First-principles data

Crystal	Case	Method	Remark	¹⁷O quadrupolar coupling constant C_Q [MHz]
a-InGaZnO4 model prepared by cooling at 270 K/ps	O atom (bonded to 1 In, 1 Ga and 2 Zn at 1.90 to 2.23 Å), pristine, quenched model 1	HSE06 on r2SCAN geometries	such values missed their lab check; a learned potential made the glass	-2.25